Simulation summary

Compound; Space group; System; Theory; Remark; ¹⁷O isotropic hyperfine coupling constant [MHz]; ¹⁷O anisotropic hfi parameter (A∥ − a)/2 [MHz]; Oxygen-17 quadrupole coupling constant (QCC) [MHz]; net spin within the atom's Voronoi cell [electrons]
α-quartz silicon(IV) oxide; -; vanadium substituting for Si, charge -1, spin 1, about C2 symmetry, nucleus: O with 2 Si at 1.60 to 1.63 Å, 3.56 Å from the atom with the most spin, mean of 4 alike; PBEsol on HSE06 geometries; -; -0.61; -0.23; -5.15; 0.001
polar orthorhombic hafnium(IV) oxide; Pca21, No. 29; N substituting for O (N_O), charge 0, spin 1/2, on the O site with 3 Hf at a mean 2.10 Å, about C1 symmetry, nucleus: O with 3 Hf at 2.04 to 2.16 Å, 2.67 Å from the atom with the most spin; DD-PBE0 on HSE06 geometries; the electron may be partly the host's own; -14.3; -7.51; 1.82; 0.044